Simulation summary

Q: What does PBEsol on HSE06 geometries give for an yttrium substitutional on titanium in rutile TiO2 (charge 0, spin 1/2, about C1 symmetry, nucleus: Ti with 6 O at 1.83 to 2.11 Å, 2.11 Å from the atom with the most spin)?
A: The isotropic part of the ⁴⁷Ti hyperfine tensor is 1.90 MHz, the ⁴⁷Ti anisotropic hyperfine coupling b (A∥ = a + 2b) is -0.12 MHz and the spin density integrated over the atom's Voronoi cell is -0.018 electrons.